First-principles data

[HSE06 hybrid DFT] In₁₃ZnP₁₀As₄ (space group C2): calculated largest spacing between adjacent energy levels near the Fermi level = 0.932 eV, calculated energy gap between occupied and unoccupied states = 0.000 eV
[HSE06 hybrid DFT] disodium acetylide (space group Immm), (010) slab, d_slab = 16.2 Å: calculated direct band gap = 4.406 eV
[vdW-DF-cx] ZnGa2GeO6 (space group P-3m1): calculated energy gap between occupied and unoccupied states = 0.000 eV
[optB86b-vdW] Y2Fe2Ga (space group P2/m): mean density of states in a window of roughly ±0.4 eV centred on EF = 0.976 states/eV per atom
[r2SCAN meta-GGA] Zn₂Ag (space group P6₃/mmc) (remark: doubtful): mean density of states in a window of roughly ±0.4 eV centred on EF = 0.197 states/eV per atom
[DFT (PBEsol)] Ga2Se2S3 (space group Cm) (remark: doubtful: the cell and its end members may not have kept one structure): mixing energy relative to Ga₂Se₅ and Ga₂S₅ in the I4/m structure = -43.88 meV per atom
[HSE06 hybrid DFT] In₂Zr, slab cut parallel to the (001) plane, film thickness ~14 Å: workfunction = 3.8 eV
[PBEsol+SOC] MnIr2Al4 (space group R-3m), (0001) surface, 20.1 Å film: net spin moment = 0.4 μB/atom
[HSE06 hybrid DFT] YKO₂ (space group P6₃/mmc), (11-20) slab, d_slab = 3.4 Å: calculated direct band gap = 3.696 eV
[PET-OMat-S (machine-learned potential)] Pt₁₄RhW (space group P4/mmm), neutral platinum vacancy (site 4 of 5), 32-atom host supercell, chemical potentials taken from the elemental phases: ΔEf = 1.0 eV
[DFT (PBEsol)] Pd2Au5Zn (space group Pbam): mean density of states in a window of roughly ±0.4 eV centred on EF = 0.286 states/eV per atom
[r2SCAN meta-GGA] VWO₄ (space group Pbcn), (010) slab, d_slab = 16.6 Å (remark: not the ground state; doubtful: the cells may be in different spin or electronic states, so their differences needn't come from the stated change): calculated band gap Eg = 0.0 eV
[HSE06 hybrid DFT] AlB₄N₅ (space group I-4), neutral nitrogen vacancy (3-fold site), 30 atoms/cell: average displacement of first-nearest-neighbor atoms away from the defect site = 0.121 Å, maximum host-atom displacement = 0.406 Å
[DFT (PBEsol)] Hf5Ga (space group Cmmm): bulk elastic modulus = 114 GPa
[OFR2] neptunium mononitride (space group Fm-3m), neutral neptunium vacancy, 32 atoms/cell: mean density of states in a window of roughly ±0.4 eV centred on EF = 1.712 states/eV per atom, spin polarisation in the vicinity of the Fermi level = 64.71 %, largest atomic spin magnetic moment = 2.914 Bohr magnetons
[rVV10] Zr₃HfS₄Se₄ (space group P3m1), neutral sulfur vacancy (next to 1 Hf and 2 Zr), 36 atoms/cell: calculated largest spacing between adjacent energy levels near the Fermi level = 0.895 eV, calculated energy gap between occupied and unoccupied states = 0.000 eV